Simulation summary

formula, symmetry, system, theory, remark, result
Cu10InSn, #12, -1.6% biaxial strain in the (010) plane, PET-MAD-S 1.6 (machine-learned potential), -, volume 13.0 Å³ per atom
FeMn4, #87, at 8 GPa, HISS, -, volume 15.4 Å³ per atom
KSrAs, F-43m, -, PBEsol, -, formation energy from the elements -0.73 eV atom⁻¹
Ge2LaNbO8, #82, -, PBEsol, without LO-TO splitting, highest phonon wavenumber at q = 0 (without LO–TO splitting) 752 cm^-1